Simulation summary

Crystal & Space group & Method & Result & expt. \\
\hline
Y2W2O9 & P-1 & HSE06 & computed smallest direct gap 4.48 eV; computed SOC-corrected band gap 4.46 eV; computed spin-orbit-corrected direct band-gap energy 4.46 eV & - \\
Cs3Na2PuCl9 & P-3m1 & r2SCAN+U & computed smallest direct gap 0.59 eV; computed SOC-corrected band gap 0.78 eV & - \\
GeTe & Pnma & HSE06 & computed smallest direct gap 0.84 eV; computed SOC-corrected band gap 0.48 eV; computed spin-orbit-corrected direct band-gap energy 0.77 eV & GeTe (amorphous): optical gap = 0.7 eV (298 K, Tauc extrapolation, optical absorption) \\
KNaPaCl6 & P-31c & HSE06 & computed smallest direct gap 3.48 eV & - \\
Tl2YAcSe4 & P2/m & HSE06 & computed smallest direct gap 2.11 eV; computed SOC-corrected band gap 1.85 eV; computed spin-orbit-corrected direct band-gap energy 2.02 eV & - \\
MgGaAlTe4 & I-4 & r2SCAN+rVV10 & computed smallest direct gap 2.26 eV; computed SOC-corrected band gap 1.53 eV & - \\
Fr2PuBr6 & Fm-3m & HSE06 & computed smallest direct gap 2.41 eV & - \\
K2AgAlH6 & I4/mmm & HSE06 & computed smallest direct gap 2.23 eV; computed SOC-corrected band gap 1.33 eV & - \\